compound & symmetry & system & functional & remark & result \\
\hline
Zr$_{8}$Cu & #139 & (100) surface, 14.2-Å-thick slab & EAM (force field) & - & surface formation energy 1.46 J/m² \\
Sc2Pd2Sn & R-3m & (0001) surface, 4.9 Å film & r²SCAN & - & surface formation energy 1.32 J/m² \\
MgCdZnSe$_{3}$ & #44 & neutral interstitial H atom (H$_{i}$), 30-atom supercell & LDA & - & net spin magnetisation per cell 1 Bohr magnetons; maximum site-projected spin moment 0.146 Bohr magnetons \\
U$_{4}$Sb$_{4}$Bi$_{3}$As & #121 & - & PET-OMat-S (machine-learned potential) & - & compression modulus 70 GPa \\
TaWS$_{3}$Se & #8 & two-dimensional crystal, 1L nanosheet & r2SCAN+SOC & doubtful & vacuum work function 5.93 eV \\
NaTlCdTe2 & C2/m & Li substituting for Cd, 1 in 6 & r²SCAN & - & ΔE$_{sub}$ -0.19 eV \\
In$_{2}$Sn$_{5}$ & #71 & (100) surface, 6.7-Å-thick slab & GAM & doubtful: it includes the strain energy of another functional's geometry & surface formation energy 0.17 J/m² \\
NpCl3 & P63/m & (0001) surface, 4.2 Å film & r²SCAN & doubtful: it includes the strain energy of another functional's geometry & surface formation energy 0.11 J/m² \\
Pt$_{5}$Se$_{8}$Te$_{2}$ & #2 & Sb-on-Se substitution (Sb$_{Se}$) (site 1 of 4), 1 of 16 replaced & r2SCAN+D3(BJ) & - & unit-cell edge length a 3.822 Å; lattice constant b 8.364 Å; unit-cell edge length c 10.96 Å; ⟨d$_{NN}$⟩ (dopant site, 3-fold coordination) 2.642 Å; relative change in mean atomic volume -0.414 % \\
Lu$_{3}$InS$_{2}$O$_{4}$ & #1 & - & HSE & - & calculated energy band gap 3.65 eV \\
Sc$_{4}$Ru$_{2}$ZnGa & #166 & - & r²SCAN & - & cell volume per atom 17.3 Å^3/atom \\
VCo6Ge & P4/mmm & In substituting for Ge, 1 in 4 & PET-OMat-S (machine-learned potential) & - & ΔE$_{sub}$ 1.37 eV \\
Ga$_{4}$Al$_{2}$N$_{5}$P & #146 & neutral N monovacancy (V$_{N}$) (site 1 of 3), 24-atom supercell & DSH & doubtful & calculated maximum bandgap in the neighbourhood of the Fermi energy 1.457 eV \\
braggite (PdPt$_{3}$S$_{4}$) & - & neutral Pt monovacancy (V$_{Pt}$) (site 1 of 2), 32-atom supercell, elemental reference states & WC & doubtful: it includes the strain energy of another functional's geometry & defect formation energy 2.10 eV \\
In$_{3}$O$_{4}$ & #141 & Si-on-In substitution (Si$_{In}$) (4-fold site), 1 of 12 replaced & r²SCAN & - & unit-cell edge length a 6.513 Å; unit-cell edge length c 9.424 Å; ⟨d$_{NN}$⟩ (dopant site, 4-fold coordination) 1.691 Å; relative change in mean atomic volume -0.061 % \\
CoNiCu2 & R-3m & (11-20) surface, 6.2 Å film & optB88-vdW & - & vacuum work function 4.54 eV \\